DFT results

Crystal  Symmetry  Case  Method  Remark  Result
amorphous SiO2 with 4.1 OH/nm²  -  HfCl4 adsorbed on a full inhibitor layer of (dimethylamino)trimethylsilane (bound by SiMe3(NMe2) + H* → SiC3H9* + C2H7N; 2.8 per nm²), less one molecule per cell,, 1.45 nm² cell  transition-state theory on rev-vdW-DF2//r²SCAN+rVV10  not checked against measurements; one patch of a glass that a learned potential made; the slab has a lower form; with estimated vibrations  Arrhenius E_des for intact molecular desorption at 250 °C 0.68 eV; log10[k_des,mol (s⁻¹)] at 150 °C 9.2; log10[k_des,mol (s⁻¹)] at 250 °C 10.8; log10[k_des,mol (s⁻¹)] at 350 °C 11.9
amorphous TiO2 with 4.1 OH/nm²  -  MoO2Cl2 adsorbed, 1.46 nm² cell  HSE06-D3(BJ)//r²SCAN+rVV10  not checked against measurements; one patch of a glass that a learned potential made  E_ads of the molecule (negative = bound) -1.43 eV
beta-Si3N4  P63/m  Ge on Si's site next to a vacancy of N, charge 0, spin 1/2, on the N site with 3 Si at a mean 1.73 Å, about Cs symmetry, nucleus: Si with 3 N at 1.71 to 1.73 Å, 3.25 Å from the atom with the most spin  r²SCAN on HSE06 geometries  the isotropic part lacks core polarization  ²⁹Si Fermi contact term -402 MHz; ²⁹Si anisotropic hyperfine parameter b (with A∥ = a + 2b) -28.2 MHz
copper (Cu)  Fm-3m, #225  averaged over orientations, single crystal with fully diffuse surfaces  PBEsol + a Boltzmann size-effect model  -  thin-film resistivity at 295 K and 5 nm thickness 6.97 micro-ohm cm; thin-film resistivity at 295 K and 10 nm thickness 4.53 micro-ohm cm; thin-film resistivity at 295 K and 20 nm thickness 3.15 micro-ohm cm; thin-film resistivity at 295 K and 50 nm thickness 2.23 micro-ohm cm
MoO2Br2 on the (110) surface of molybdenum precovered with 7.1 CH3 species per nm²  -  1.12 nm² cell  optB88-vdW//rev-vdW-DF2  the same calculation in rev-vdW-DF2 missed its lab check on clean surfaces; it may split as it lands  weakening of adsorption relative to the clean surface (positive if weaker) 2.33 eV
bare Si(100), with buckled dimers (p(2×2))  -  recoil ejection of Si from the surface, kick along the outward normal to the Si atom, which has 4 Si-Si bonds to the surface and lies 1.46 Å below the highest atom, 1.18 nm² cell at 0 K  HSE06 on r²SCAN geometries  the same calculation in r2SCAN missed its lab check on differences between elements' cohesive energies  rigid dissociation energy for loss of neutral Si (no atoms relaxed) 8.23 eV
AlH(NH2)⁺ formation from gas-phase AlH2(NH2) (e⁻ + AlH2(NH2) → AlH(NH2)⁺ + H + 2e⁻)  -  -  ωB97M-V//ωB97X-D3(BJ)  not checked against measurements  Eth (thermochemical, 0 K) 10.43 eV
amorphous In-Ga-Zn oxide (In:Ga:Zn = 5:1:3)  -  In atom (bonded to 5 O; to 6 O without the defect; 2.72 Å from the defect) at interstitial H (charge -1; as a hydroxyl; nearest metals Zn at 2.4 Å, In at 2.6 Å, In at 2.7 Å, In at 2.7 Å and In at 2.8 Å)  LAK on r²SCAN geometries  such values missed their lab check, which had only other elements; a learned potential made the glass; it may ionize in a larger cell; metals trap two of the electrons, and in HSE06 such forms are almost never as stable as charge +1  quadrupole coupling constant C_Q of ¹¹⁵In -168 MHz
indium gallium zinc oxide (InGaZnO4)  P2/m, #10  Ga_Zn–Zn_Ga center, Ga and Zn ordered in rows, charge +1, spin 1/2, about C1 symmetry, nucleus: Zn with 4 O at 1.93 to 2.05 Å, part of the defect, 2.49 Å from the atom with the most spin  PBEsol on HSE06 geometries  the isotropic part lacks core polarization  isotropic hyperfine coupling constant of ⁶⁷Zn -14.4 MHz; Zn-67 anisotropic HFCC A_dip (A∥ = A_iso + 2A_dip) 4.03 MHz
non-polar orthorhombic (Pbcn) HfO2 with Sc on 3.12% of the cation sites and F on 1.56% of the anion sites  -  stress-free, one quasi-random Hf31ScO63F cell  LDA  not checked against measurements  total energy relative to the ferroelectric orthorhombic phase (Pca21) 126.5 meV per formula unit
bare (001) surface of monoclinic HfO2  -  W atom (in F5W; bonded to 5 F, and to O of the surface) of reacted WF6 (split into F5OW (with O from the slab, on Hf) and F (on Hf)), coverage 0.95 per nm²  HSE06 ΔSCF on r²SCAN+rVV10 geometries  its lab check passed, but had no case like this; the surface is metastable, as it has a lower form; its calibration, in a metal, may not carry over; other products may be lower; less sure, as electrons probably drifted into a level that the hole pulls down; functionals disagree widely; less sure for a transition metal in a compound  W 4f7/2 XPS peak position on a binding-energy scale zeroed at the adsorbate-free surface's vacuum level and calibrated with one measured line 43.74 eV
Ruddlesden-Popper Sr3Ti2O7 with 1 La for Sr and 1 Sc for Ti in 2 formula units  -  lowest arrangement found, stress-free, space group P1, the ideal Ruddlesden-Popper cell's axes a ≤ b  r²SCAN+rVV10  not checked against measurements; the cell is polar, so this may be a frozen ferroelectric's response; includes local shifts around the defects  ionic polarization calculated from formal charges 11.0 μC/cm2
clean W(110)  -  one impact of a neutral 15 eV Ar atom, incident along the normal, on a line that passes 0.87 Å from W at the top and 0.84 Å from W 2.1 Å below the top, slab at 0 K, at the moment of the greatest force on the projectile  r²SCAN molecular dynamics  one trajectory, not a mean  force on the bombarding species 35.3 eV/Å; separation between the projectile and its nearest W neighbour 1.72 Å; projectile depth below the topmost host atom (negative if above) -1.41 Å; kinetic energy of the projectile 3.21 eV
Ca-substituted perovskite SrZrO3 (2 Ca on Sr sites per 8 formula units)  -  one quasi-random cell, stress-free, space group P21/m, pseudocubic axes a ≤ b ≤ c  PBEsol on r²SCAN+rVV10 geometries  not checked against measurements  average calcium Born charge along a 2.41 e; mean Born charge of calcium in the b direction 2.33 e; average Born effective charge of Ca along the c axis 2.66 e; average strontium Born charge along a 2.43 e; mean Born charge of strontium in the b direction 2.52 e; average Born effective charge of Sr along the c axis 2.48 e
hydrogenated amorphous silicon nitride (SiN:H) with 20% H (modelled as Si44N62H26)  -  reaction Si-H + H2S → Si-SH + H2 of one molecule with one Si-H bond, at the bond with the lowest transition state found  r²SCAN on r²SCAN+rVV10 geometries  barely checked against measurements; the glass is a bond-switching model; probably about 0.2 eV too low, to judge by coupled cluster on molecules  activation energy relative to the molecule's lowest-energy state next to the bond 1.90 eV
adsorbed cyclo-CCH(O)CH2CH2CCHCH2CH on the (0001) surface of ruthenium  -  -  RPBE//rev-vdW-DF2  the same calculation in rev-vdW-DF2 missed its lab check  formation energy relative to H2O(g), CH4(g) and H2(g) 10.61 eV
the aqueous oxidation of the Si-H bond of SiH(SiH3)2-H (a cluster model of silicon) by H2O2  -  3 further explicit waters, etchant at 1 mol/L, multistep oxidation  LC-ωPBE-D3(BJ)/SMD//B3LYP-D4  this method missed its lab check; the change with temperature is unreliable  log10 of the Eyring rate constant per bond (s⁻¹) at 80 °C and 1 M etchant -13.0
surface-hydroxylated (0001) α-Al2O3 (areal density of bridging OH = 15.3 nm⁻²)  -  F atom (bonded to Sn; accepting 2 H bonds from O; one of 2 alike) of intact adsorbed SnF4, coverage 0.73 per nm²  PBEsol ΔSCF on r²SCAN+rVV10 geometries  not checked against measurements; at best metastable, as a reacted form is lower; a bond of the surface opens  ΔEB(F 1s) relative to Sn-bonded F in SnF4 gas -4.48 eV
the aqueous cleavage of the Si-H bond of Si(SiH3)(PH2)(OH)-H (a cluster model of silicon with phosphorus) by water  -  3 further explicit waters, in pure water, associative path  B3LYP-D4/C-PCM  this method missed its lab check  Gibbs free energy increase at 25 °C between the two points that define the ωB97M-V barrier 106.1 kJ/mol
TiO⁺ formation from gas-phase TiOF (e⁻ + TiOF → TiO⁺ + F + 2e⁻)  -  -  r²SCAN-D4//ωB97X-D3(BJ)  not checked against measurements; an electronic state is unsure  Eth (thermochemical, 0 K) 12.86 eV
*MoCl4 + *SiI3 → *MoCl3 + *SiClI3 on Si-terminated tetragonal-phase MoSi2(112)  -  -  harmonic transition-state theory on optB88-vdW//rev-vdW-DF2  the same calculation in rev-vdW-DF2 missed its lab check on barriers; the surface itself rearranges; further bonds break past the saddle  common logarithm of the rate constant of the forward reaction in s⁻¹ per site, at 200 °C and unit coverages 8.5; common logarithm of the rate constant of the forward reaction in s⁻¹ per site, at 300 °C and unit coverages 9.2; common logarithm of the rate constant of the forward reaction in s⁻¹ per site, at 400 °C and unit coverages 9.8
O-deficient antipolar orthorhombic (Pbca) Hf0.25Zr0.75O2 with 1.56% of the O sites vacant, uncompensated  -  stress-free, one quasi-random Zr24Hf8O63 cell  r²SCAN+rVV10  -  average Bader charge of Hf 2.73 e; average Bader charge of Zr 2.64 e; average Bader charge of O -1.35 e
quartz-type germanium(IV) oxide  -  Vac_Ge center, charge -1, spin 1/2, about C1 symmetry, nucleus: O with 2 Ge at 1.74 to 1.75 Å, 2.87 Å from the atom with the most spin  PBEsol on HSE06 geometries  this charge is never the stable one; another electronic state than HSE06's  isotropic ¹⁷O hyperfine constant A_iso 1.45 MHz; A_dip(¹⁷O) (A∥ = A_iso + 2A_dip) -0.47 MHz; nuclear quadrupole coupling constant of ¹⁷O -7.59 MHz; atomic spin population (Voronoi partitioning) 0.000 electrons
CH3 adsorbed on Al-terminated RuAl(100) precovered with 16.7 O per nm²  -  1.07 nm² cell  optB88-vdW//rev-vdW-DF2  the same calculation in rev-vdW-DF2 missed its lab check on clean surfaces; the surface itself rearranges; the layer rearranges into a lower form than its reference; an adsorbed state may be short-lived; the layer has a lower arrangement that the search missed  adsorption energy ΔE_ads (exothermic negative) -0.59 eV; weakening of adsorption relative to the clean surface (positive if weaker) 1.80 eV